First-principles data

| formula | system | method | remark | NQCC C_Q for ¹⁷O [MHz] |
|---|---|---|---|---|
| a-InGaZnO4 (cooling rate 270 K/ps) | O atom (bonded to 1 In and 2 Ga; 2.44 Å from the defect) at an O vacancy holding one H (charge -1; as H on metal; the missing O was bonded to 1 In, 1 Ga and 1 Zn; nearest metals Zn at 1.5 Å, Ga at 2.0 Å, In at 2.8 Å, In at 3.2 Å and Ga at 3.3 Å) | LAK on r²SCAN geometries | such values missed their lab check; a learned potential made the glass; it may ionize in a larger cell; metals trap two of the electrons, and in HSE06 such forms are almost never as stable as charge +1 | 5.10 |